Calculated properties

PtZnSr3O6 in R-3c, Pt vacancy (V_Pt)
functional: DFT-HSE06
E(0/−2) - E_VBM: 0.84 eV
E_CBM - E(0/−2): 3.55 eV
E(−2/−3) - E_VBM: 1.23 eV
E_CBM - E(−2/−3): 3.16 eV
E(−3/−4) - E_VBM: 1.43 eV
E_CBM - E(−3/−4): 2.96 eV

CuAu-ordered InGaP2 in P-4m2, Mg on Ga's site
functional: r2SCAN with HSE06 band edges
E(0/−1) - E_VBM: 0.04 eV
E_CBM - E(0/−1): 1.71 eV

trigonal Se, Cl on a lattice site (Cl_Se)
functional: DFT-HSE06
E(+1/0) - E_VBM: 0.52 eV
E_CBM - E(+1/0): 1.05 eV
E(0/−1) - E_VBM: 0.95 eV
E_CBM - E(0/−1): 0.62 eV

ordered In0.25Al0.75P in P-43m, Mg substitutional on In (Mg_In)
functional: DFT-HSE06
E(0/−1) - E_VBM: 0.14 eV
E_CBM - E(0/−1): 2.27 eV

SnBaS3 in Pnma, N substitutional on S (N_S), on the 4c site with fractional coordinates (0.47, 0.25, 0.1)
functional: DFT-HSE06
E(+1/−1) - E_VBM: 0.90 eV
E_CBM - E(+1/−1): 0.78 eV

SrK2P4O12 in I-4, Sr-on-K antisite (Sr_K)
functional: DFT-HSE06
E(+1/−1) - E_VBM: 5.77 eV
E_CBM - E(+1/−1): 1.88 eV

Ag2CdSnS4 in Pc, Cr on Sn's site
functional: r2SCAN+rVV10 with HSE06 band edges
E(+1/0) - E_VBM: 0.30 eV
E_CBM - E(+1/0): 1.29 eV
E(0/−1) - E_VBM: 1.48 eV
E_CBM - E(0/−1): 0.10 eV

TaON in C2/m, C on O's site, site 4i at 0.36 0 0.79
functional: r2SCAN with HSE06 band edges
remark: further charges may be stable
E(+4/−2) - E_VBM: 1.96 eV
E_CBM - E(+4/−2): 1.42 eV